Computed values

Formula  Space group  Case  Functional  Remark  Result
In2AsSb  R3m  (11-20) surface, 11.2 Å film  PBE+D3(BJ)  doubtful: it includes the strain energy of another functional's geometry  surface energy 0.54 J/m²
(10-10) WMoC$_2$ surface  P-3m1  t$_{film}$ = 7.6 Å  DFT (PBEsol)  doubtful: it includes the strain energy of another functional's geometry  surface energy 2.66 J/m²
Ti$_3$O$_2$  R-3c  -  MACE-MPA-0 (machine-learned potential)  -  atomic volume 11.2 Å³ per atom
(100) CaGa surface  Cmcm  t$_{film}$ = 5.9 Å  DFT (PBEsol)  -  near-Fermi-level density of states (DOS, window half-width ≈ 0.2 eV) 0.427 states/eV per atom
SnGe$_2$SeTe$_2$  P3m1  -  SCAN  -  computed largest E$_g$ near the Fermi energy 0.434 eV; computed HOMO-LUMO gap 0.434 eV
clinocervantite (antimony(III,V) oxide)  -  (100) facet, t$_{film}$ = 8.7 Å  DFT (PBEsol)  -  mean NN distance 1.986 Å; separation of the film's two opposite outermost atomic planes 8.097 Å; smallest interatomic separation 1.976 Å
Bi$_2$InSbTe$_3$Se$_3$  -  free-standing 2D crystal  DFT (PBE)  -  electron affinity 4.73 eV
Pt$_2$Si (diplatinum silicide)  Fmmm  neutral vacancy on the Si sublattice (V$_{\mathrm{Si}}$), in-plane strain: +1.2% biaxial, plane: (110), cell size: 24 atoms, μ_Pt at the Pt-rich limit  SevenNet-0 (machine-learned potential)  -  defect formation enthalpy ΔH$_f$ 0.63 eV
α-Si3N4  P31c  neutral N vacancy (site 2 of 4), 28-atom cell, Si-rich  WC  doubtful: it includes the strain energy of another functional's geometry  defect formation enthalpy ΔH$_f$ 3.55 eV
TiWN  P3m1  -  SevenNet-0 (machine-learned potential)  -  arithmetic mean of the Voigt and Reuss shear moduli 104.6 GPa; VRH Young's modulus 279.4 GPa; c$_{11}$ 416.9 GPa; c$_{12}$ 172.8 GPa; c$_{13}$ 217.8 GPa; c$_{33}$ 535.7 GPa
(100) RuPb$_2$ surface  P4$_2$/mnm  t$_{film}$ = 16.8 Å  DFT (PBE)  doubtful  near-Fermi-level density of states (DOS, window half-width ≈ 0.2 eV) 0.425 states/eV per atom
BaReO$_3$  Pm-3m  F-on-O substitution (F$_{\mathrm{O}}$), 1 in every 24 substituted  DFT (PBE)  -  near-Fermi-level density of states (DOS, window half-width ≈ 0.4 eV) 0.569 states/eV per atom